Cr4V2C3P3 [C2/c] by DFT (r2SCAN) → formation energy from the elements -0.4 eV/atom
Bi2YCs3S6 [C2/m] by r2SCAN+rVV10 → formation energy from the elements -1.4 eV/atom
MoFr3F7 [P4/mbm] by r2SCAN+U → formation energy from the elements -2.9 eV/atom
Zn9Pd2Ba3 [Immm] by DFT (r2SCAN) → formation energy from the elements -0.3 eV/atom
PdMg11Ba [C2/m] by DFT (r2SCAN) → formation energy from the elements -0.1 eV/atom
SrPd4CuSn2 [R-3m] by DFT (r2SCAN) → formation energy from the elements -0.5 eV/atom
Ca6Rh2Pt [Immm] by DFT (r2SCAN) → formation energy from the elements -0.4 eV/atom
LaBaLiTe3 [Cmcm] by r2SCAN+rVV10 → formation energy from the elements -1.8 eV/atom
C4H10Cl4O2W [Cc] by r2SCAN+rVV10 → formation energy from the elements -0.5 eV/atom
Ti2S3 [R-3c] by DFT (r2SCAN) → formation energy from the elements -1.6 eV/atom
OsMnCuO6 [P-31c] by r2SCAN+U → formation energy from the elements -1.3 eV/atom
Tl2LiAsF6 [Fm-3m] by DFT (r2SCAN) → formation energy from the elements -2.2 eV/atom
In3AgTi4 [I4/mmm] by DFT (r2SCAN) → formation energy from the elements -0.2 eV/atom
Zr3Hf2N4 [P-3m1] by DFT (r2SCAN) → formation energy from the elements -1.7 eV/atom
NbNi6Ga [P4/mmm] by DFT (r2SCAN) → formation energy from the elements -0.3 eV/atom
Cu2NiFe [R3m] by DFT (r2SCAN) → formation energy from the elements 0.0 eV/atom
NbAgRb2Se4 [Fddd] by r2SCAN+rVV10 → formation energy from the elements -1.1 eV/atom
SrMgRhCu [R3m] by DFT (r2SCAN) → formation energy from the elements -0.2 eV/atom
Pd4TiZr2P4 [Pm] by DFT (r2SCAN) → formation energy from the elements -1.0 eV/atom
SnCo3Zr2 [P63/mmc] by DFT (r2SCAN) → formation energy from the elements -0.3 eV/atom
ZnSrOS [Pca21] by DFT (r2SCAN) → formation energy from the elements -2.0 eV/atom
ZnNa6Te4 [P63mc] by r2SCAN+rVV10 → formation energy from the elements -1.0 eV/atom
PbCu2Se2O6Br2 [Cmcm] by DFT (r2SCAN) → formation energy from the elements -0.9 eV/atom
ZnSr3N [Pm-3m] by r2SCAN+rVV10 → formation energy from the elements -0.4 eV/atom